Simulation summary

compound; theory; remark; segregation energy relative to the same defect in bulk TiN (negative = favourable) [eV]
diffusion of the interstitial Cu along the Σ13 (510)[001] symmetric tilt grain boundary in rock-salt TiN; DFT-PBEsol; not checked against measurements; -7.40